Bi₂SrO₄ (R3̄m, No. 166), +1.5% uniaxial strain along [11-20]
functional: rVV10
strain energy: 0.555 meV per atom
uniaxial stress σ (positive in tension): 0.633 GPa

Al₄CuIr₂Ru (P4mm, No. 99)
functional: HSE06
remark: doubtful: it includes the strain energy of another functional's geometry
formation energy per atom: -0.9 eV/atom